Computed values

Compound & System & Functional & Remark & log10(k$_{rev}$/s⁻¹) with zero-point energy correction at 125 °C & log10(k$_{rev}$/s⁻¹) with zero-point energy correction at 400 °C \\
\hline
As dangling bond backed by two Ga and one As, near the Al$_2$O$_3$/As-terminated GaAs(001) interface & 1.6 Å into the GaAs from interface 2, the lower As-terminated (001) face of GaAs against Al2O3, total charge +1, reaction: As-H + H in a bond of the channel → bare As + H2 & r2SCAN + transition-state theory with a kT/h prefactor & one path at one site in one model; a route with other bond changes is lower; the bonds that change differ from those named; an end point may not be fully relaxed; the path dips below its end; not checked against measurements & 5.2 & 8.6 \\
near-interfacial O vacancy in the am-Al$_2$O$_3$/SnO(001) heterostructure & 2.7 Å into the amorphous Al2O3 from interface 1, total charge 0, reaction: the O vacancy + H2 → 2 H on its cations & r2SCAN+rVV10 + transition-state theory with a kT/h prefactor & one path at one site in one model; the products have a lower arrangement; not checked against measurements & -5.8 & 2.1 \\
O-vacancy center near the interface of a nitrided SiO$_2$ gate dielectric on polar-oriented 4H-SiC & 0.6 Å into the amorphous SiO2 from interface 2, the C face, (000-1), of 4H-SiC against nitrided SiO2, total charge 0, reaction: Si-C + H2O → Si-OH + H-C & r2SCAN + transition-state theory with a kT/h prefactor & one path at one site in one model; an end point may not be fully relaxed; may include a change elsewhere in the stack; not checked against measurements & -12.0 & -1.6 \\
O vacancy near the amorphous SiO$_2$/β-Ga$_2$O$_3$(-201) interface & 5.1 Å into the amorphous SiO2 from interface 1, total charge +1, reaction: Si-H-Si → Si-Si + H on a nearby anion & HISS + transition-state theory with a kT/h prefactor & one path at one site in one model; the products have a lower arrangement; not checked against measurements & -9.1 & 0.1 \\
missing O atom near the interface of an Al$_2$O$_3$ film on Si(001) & 0.5 Å into the amorphous Al2O3 from interface 2, the lower (001) face of Si against Al2O3, total charge +1, reaction: H in the O vacancy → the vacancy + H on a nearby anion & HISS + transition-state theory with a kT/h prefactor & one path at one site in one model; the products have a lower arrangement; not checked against measurements & -8.7 & 0.4 \\
threefold-coordinated Si atom bonded to two Si and one O, close to the HfSiO$_4$/Si(001) interface & 0.7 Å into the Si from interface 1, the upper (001) face of Si against HfSiO4, total charge 0, reaction: Si-H + HCl → Si-Cl + H2 & r2SCAN+rVV10 + transition-state theory with a kT/h prefactor & one path at one site in one model; the products have a lower arrangement; not checked against measurements & -5.6 & 2.2 \\
O-vacancy defect near the interface of an amorphous ZrO$_2$ film on amorphous Al$_2$O$_3$ & 0.1 Å into the amorphous Al2O3 from interface 1, total charge +2, reaction: H in the O vacancy + H on a nearby anion → the vacancy + H2 & r2SCAN + transition-state theory with a kT/h prefactor & one path at one site in one model; may include a change elsewhere in the stack; not checked against measurements & -2.7 & 3.9 \\
O vacancy near the interface of amorphous Al$_2$O$_3$ on one-layer MoS$_2$ & 2.1 Å into the amorphous Al2O3 from interface 1, total charge +1, reaction: H in the O vacancy → the vacancy + H on a nearby anion & r2SCAN+rVV10 + transition-state theory with a kT/h prefactor & one path at one site in one model; an end point may not be fully relaxed; may include a change elsewhere in the stack; not checked against measurements & -2.1 & 4.2 \\